Computed values

monoclinic Ba4PtSn intermetallic in C2/c
functional: r2SCAN
formation energy: -0.6 eV/atom